Within HSE06, Li$_{2}$ZnGeTe$_{4}$ (I-42m) is found to have an average electron effective mass of 0.24 m0.

Within rVV10, SbPbF$_{7}$ (P-1) is found to have an average electron effective mass of 1.21 m0.

In2Ga3N5 (Cm) was studied in r2SCAN, where its average electron effective mass equals 0.10 m0.

Ba$_{2}$SrMoO$_{6}$ (Fm-3m) was studied in MS-PBEl, where its average electron effective mass equals 0.86 m0.

Cd$_{4}$MnSe$_{4}$Te (I-4) was studied in r2SCAN, where its average electron effective mass equals 0.09 m0.

ZnLuAlTe$_{4}$ (I-4) was studied in r2SCAN, where its average electron effective mass equals 0.45 m0.

Mg3Cd3S4Se2 (P3m1) (+1.5% biaxial strain in the (0001) plane) was studied in HSE06, where its average electron effective mass equals 0.21 m0.

Mg3Zn3Se5Te (P3m1) was studied in LDA, where its average electron effective mass equals 0.12 m0.

Within HSE06, WO$_{3}$ (P-42$_{1}$m) (-0.8% uniaxial strain along [001]) (remark: doubtful) is found to have an average electron effective mass of 0.39 m0. Measurements on unstrained WO3 (P21/c) find an electron mass of 0.9 m_e (298 K, approximate value).

LiCdInSe$_{3}$ (Cm) (+2% biaxial strain in the (010) plane) was studied in HSEsol, where its average electron effective mass equals 0.17 m0.

Within PBEsol, pyrochlore Sc2Si2O7 (Fd-3m) is found to have an average electron effective mass of 1.71 m0.

Mg$_{4}$Zn$_{3}$CdSe$_{8}$ (C2) (+3% uniaxial strain along [001]) was studied in PBEsol, where its average electron effective mass equals 0.14 m0.

Within mBJ, PbGe3O8 (C2/m) (on the lattice of SnGe3O8) is found to have an average electron effective mass of 0.28 m0.

Within r²SCAN+rVV10, Mg$_{2}$AgAlTe$_{4}$ (I-42m) (-1.5% biaxial strain in the (100) plane) is found to have an average electron effective mass of 0.18 m0.

Within rVV10, GaSeS (P-1) is found to have an average electron effective mass of 0.17 m0.

Within r²SCAN+rVV10, CS$_{2}$ (Cmce) (at 0.5 GPa) (remark: doubtful) is found to have an average electron effective mass of 1.29 m0.

Cd$_{3}$MgS$_{2}$Te$_{2}$ (Pmm2) was studied in r2SCAN, where its average electron effective mass equals 0.15 m0.

Sc$_{2}$C$_{2}$N$_{4}$O (C2/c) was studied in r2SCAN, where its average electron effective mass equals 1.96 m0.

Within PBEsol, Cs2USe4 (I4/mmm) is found to have an average electron effective mass of 0.59 m0.

CdAl$_{2}$O$_{4}$ (P2$_{1}$/m) (+1% biaxial strain in the (001) plane) was studied in PBEsol, where its average electron effective mass equals 0.34 m0.

Within rVV10, C$_{7}$H$_{11}$NO$_{5}$ (P-1) (+2% uniaxial strain along [010]) (remark: doubtful) is found to have an average electron effective mass of 7.35 m0.

SnSi2O6 (C222) (+1.2% biaxial strain in the (001) plane) was studied in rev-vdW-DF2, where its average electron effective mass equals 0.59 m0.

Within HISS, ScMnBr$_{5}$ (C2/c) (remark: doubtful) is found to have an average electron effective mass of 2.21 m0.

chalcopyrite LiGaTe2 (I-42d) was studied in LDA, where its average electron effective mass equals 0.47 m0.